Computed values

Task: estimate the CCSD(T)//ωB97X-D3(BJ) result for the gas-phase ion-pair dissociation e⁻ + CF3SO3H → CF3SO3⁺ (rearranged) + H⁻ + e⁻ (parent molecule: trifluoromethanesulfonic acid) (remark: not checked against measurements).
Answer: thermochemical threshold energy at 0 K 12.45 eV

Q: What does PBE0-D3(BJ)//ωB97X-D3(BJ) give for the gas-phase ion-pair formation e⁻ + Hf(OMe)4(AsH3) → Hf(OMe)4⁻ + AsH3⁺ + e⁻ (remark: not checked against measurements)?
A: The thermochemical threshold energy at 0 K is 10.48 eV.

Task: estimate the r2SCAN-D4//ωB97X-D3(BJ) result for the gas-phase dissociative electron attachment e⁻ + MoMeF2 → MoF2 + CH3⁻ (remark: not checked against measurements).
Answer: thermochemical threshold energy at 0 K 2.64 eV

Q: What does CCSD(T)//ωB97X-D3(BJ) give for the gas-phase dissociative electron attachment e⁻ + CF3CH2CF3 → CF3CH2CF2 + F⁻ (parent molecule: 1,1,1,3,3,3-hexafluoropropane) (remark: not checked against measurements)?
A: The thermochemical threshold energy at 0 K is 2.03 eV.

Q: What does B2GP-PLYP-D3(BJ)//ωB97X-D3(BJ) give for the gas-phase ion-pair formation e⁻ + AuCl(CNMe) → Au(CNMe)⁺ + Cl⁻ + e⁻ (CNMe: methyl isocyanide) (remark: not checked against measurements)?
A: The thermochemical threshold energy at 0 K is 7.60 eV.

Q: What does CCSD(T)//ωB97X-D3(BJ) give for the gas-phase dissociative electron attachment e⁻ + AlH(OMe) → AlH⁻ + OCH3 (remark: not checked against measurements)?
A: The thermochemical threshold energy at 0 K is 3.24 eV.

Task: estimate the ωB97M-V//ωB97X-D3(BJ) result for the gas-phase dissociative electron attachment e⁻ + MgH(tBu) → MgH + tBu⁻ (remark: not checked against measurements).
Answer: thermochemical threshold energy at 0 K 2.23 eV

Q: What does CCSD(T)//ωB97X-D3(BJ) give for electron attachment to an isolated Pd(OH)2 molecule with dissociation into neutral Pd(OH) and the OH⁻ anion (remark: not checked against measurements)?
A: The thermochemical threshold energy at 0 K is 0.72 eV.

Q: What does CCSD(T)//ωB97X-D3(BJ) give for the gas-phase dissociative electron attachment e⁻ + SiMe(NEt2) → SiMe⁻ + NEt2 (remark: not checked against measurements)?
A: The thermochemical threshold energy at 0 K is 3.21 eV.

Task: estimate the B2GP-PLYP-D3(BJ)//ωB97X-D3(BJ) result for the gas-phase dissociative electron attachment e⁻ + GaMe(CF3) → Ga(CF3)⁻ + CH3 (remark: not checked against measurements).
Answer: thermochemical threshold energy at 0 K 0.70 eV

Task: estimate the ωB97M-V//ωB97X-D3(BJ) result for the reaction AsH(CF3)(g) + e⁻ → AsH⁺(g) + CF3⁻(g) + e⁻ (remark: not checked against measurements).
Answer: thermochemical threshold energy at 0 K 10.17 eV

Task: estimate the PBE0-D3(BJ)//ωB97X-D3(BJ) result for the gas-phase dissociative ionization e⁻ + SnMe(OH)3 → SnMe(OH)2⁺ + OH + 2 e⁻ (remark: not checked against measurements).
Answer: thermochemical threshold energy at 0 K 10.98 eV